Calculated properties

Crystal, Space group, Theory, Voigt–Reuss–Hill shear modulus [GPa], Polycrystalline Young's modulus (Hill) [GPa], Energy relative to the Fmm2 phase [meV atom⁻¹], νH, Longitudinal acoustic velocity (polycrystalline average) [km/s], Transverse sound velocity vt of the polycrystalline aggregate [km/s]
CuGa2Te4, P-42m, PET-OMAD-S (machine-learned potential), 14.88, 39.34, 1.47, 0.322, 3.079, 1.577